First-principles data

crystal & space group & system & method & remark & result \\
\hline
F at an interstitial site in a-Ga$_{2}$O$_{3}$ & - & at a site where it rests at charge -1 as a fluoride ion, with F bonded to Ga at 2.05 Å, Ga at 2.05 Å, Fermi level at the conduction band minimum, against ½F2 & DD-PBE0 & a learned potential made the glass; not checked against measurements; one site in one model & formation energy (charge -1) -3.90 eV \\
SiH$_{2}$I$_{2}$_ad → SiH$_{2}$I_ad + I_ad on δ-Ni$_{2}$Si (100) (Ni-terminated, axes b < a < c) & - & - & r2SCAN+rVV10//rev-vdW-DF2 & the same calculation in rev-vdW-DF2 missed its lab check; it probably has a faster way to split & energy of the transition state relative to the gas-phase reactant -2.51 eV \\
gaseous B(OH) & - & name: hydroxoboron & ωB97X-D3(BJ) & - & B-O distance 1.301 Å \\
4H-SiC & P63mc & As migration by the interstitial mechanism, path: the lowest for long-range travel within one plane, charge +3 & DFT-HSE06 & not checked against measurements & migration barrier 1.89 eV; migration volume (positive if pressure raises the barrier) -10.9 Å³; slope of the migration barrier with tensile biaxial strain in the (001) plane 275 meV/%; slope of the migration barrier with tensile strain under uniaxial stress along [100] (minimum over orientations) 43 meV/%; slope of the migration barrier with tensile strain under uniaxial stress along [100] (maximum over orientations) 190 meV/% \\
SiF/C54-TiSi$_{2}$(111) (Si-terminated, Si precoverage 17.6 nm⁻²) & - & 1.36 nm² cell & rev-vdW-DF2 & the surface itself rearranges; the layer rearranges into a lower form than its reference; the layer has a lower arrangement that the search missed; the search may have missed a lower arrangement of the layer & net Bader charge on the adsorbate 0.04 e; work function change on adsorption 0.27 eV; highest harmonic wavenumber of the adsorbate 797 cm-1 \\
interstitial H near the interface of Si3N4 on the polar faces of Al0.25Ga0.75N & - & 1.4 Å into the amorphous Si3N4 from interface 1, the metal face, (0001), of Al0.25Ga0.75N against Si3N4, bonded to 1 N at charge +1, bonded to 1 Si at charge -1 & TASK & one site in one model; a metastable level in HSE06; the defect moves or rebonds away from this site; the H stays a proton, with its electrons on the stack's own atoms; the same calculation in HSE06 missed its lab check & transition level above valence band of Al0.25Ga0.75N (0/-1) 1.35 eV \\
amorphous InGaZnO4 of low density (5.24 g/cm³) & - & In atom (with a share of the trapped electrons; neighbours O at 2.10, 2.25, 2.26 and 2.30 Å; nearest metal In at 2.74 Å; 1.98 Å from the defect) at an O vacancy holding one H (charge -1; as H on metal; the missing O was bonded to 2 In and 1 Ga; nearest metals In at 1.6 Å, In at 2.0 Å, In at 2.9 Å, In at 3.5 Å and Ga at 3.5 Å) & DFT-r2SCAN & such values missed their lab check, which had only other elements; a learned potential made the glass; metals trap two of the electrons, and in HSE06 such forms are almost never as stable as charge +1 & quadrupole coupling C_Q of ¹¹⁵In -376 MHz; field-gradient asymmetry η 0.34 \\
wurtzite-type GaN with lithium substituted on 8.33% and silicon on 16.7% of the cation sites & - & stress-free, one quasi-random Ga36Si8Li4N48 cell & r2SCAN+rVV10 & - & mean Born effective charge of N (perpendicular to c) -2.59 e; mean Born effective charge of N (along c) -2.69 e \\
gas-phase dissociative ionization e⁻ + Mo(cod)(CO) → Mo(CO)⁺ + cod + 2 e⁻ & - & cod: 1,5-cyclooctadiene & ωB97M-V//ωB97X-D3(BJ) & not checked against measurements; far from the other functionals & thermochemical threshold energy at 0 K 8.80 eV \\
gaseous TaF5(CO) & - & name: carbonylpentafluorotantalum & binary-encounter-Bethe (BEB) theory on Hartree-Fock orbitals with an ωB97M-V threshold & not checked against measurements; its ionization threshold is unsure; Hartree-Fock's electronic state may differ from DFT's & total electron-impact ionization cross section at 200 eV 9.45 Å²; total electron-impact ionization cross section at 500 eV 6.37 Å²; total electron-impact ionization cross section at 1000 eV 4.09 Å² \\
unsupported (001) slab of rutile TiO$_{2}$ (space group P42/mnm) containing 10 cation layers & - & 2×2 cell, with 4 × (O replaced by NH) on each face per 84 Å² cell & r2SCAN+rVV10 & not checked against measurements & surface stress along the cell's 9.17 Å edge (positive if tensile) 1.19 N/m; surface stress perpendicular to the cell's 9.17 Å edge (positive if tensile) 1.25 N/m; magnitude of the shear surface stress along the cell's 9.17 Å edge 0.20 N/m \\
2-cation-layer free-standing (111) slab of cubic P$\bar{4}$3m ZrO$_{2}$ & - & bare & PBEsol on r2SCAN+rVV10 geometries & not checked against measurements & energy of the crystal that it was cut from relative to the bulk monoclinic (P21/c) phase 100.1 meV per cation \\
NdGaO$_{3}$ with the perovskite structure & - & stress-free, space group Pnma & r2SCAN+rVV10 & not checked against measurements & mean bond length of Nd 2.491 Å; shortest bond of Nd 2.358 Å; effective coordination number of Nd 7.6; largest displacement of Nd from its ideal site 0.25 Å; mean bond length of Ga 1.981 Å; shortest bond of Ga 1.976 Å \\
amorphous Si3N4 with 4.3 NH2 and 4.3 NH per nm² & - & reaction Ru(tmm)(CO)3 → RuC7H6O3(NH2)* (in which the surface's Si-N bond parts, with what it took from the surface in brackets; Ru(tmm)(CO)3 = tricarbonyl(trimethylenemethane)ruthenium), 1.16 nm² cell, gas at 10 Pa & transition-state theory on rev-vdW-DF2//r2SCAN+rVV10 & this method missed its lab check on sticking probabilities; its edge-sharing tetrahedra may be unusually reactive; one patch of a glass that a learned potential made; the slab has a lower form; with estimated vibrations & log10 of the rate constant of the reaction from the adsorbed state in s⁻¹ (250 °C) -4.1 \\
Cu_Ti substitutional defect in amorphous Ti$_{38}$B$_{25}$N$_{37}$ & - & mean over sites & PBEsol on r2SCAN geometries & not checked against measurements; a learned potential made the glass & substitution energy (against bulk Cu and bulk Ti) 3.18 eV \\
amorphous In-Zn oxide (In:Zn = 1:5) & - & Zn atom (neighbours O at 1.84, 1.87 and 1.92 Å; nearest metal Zn at 2.89 Å; 2.66 Å from the defect) at an O vacancy (charge +2; the missing O was bonded to 3 In and 2 Zn; nearest metals In at 2.5 Å, In at 2.5 Å, Zn at 2.5 Å, In at 2.6 Å and Zn at 2.7 Å) & r2SCAN ΔSCF & not checked against measurements; a learned potential made the glass; without the cell's charged background, about 0.2 eV higher per unit of positive charge & core-level Zn 2p binding-energy shift (relative to its element's mean in the defect-free film) 0.62 eV \\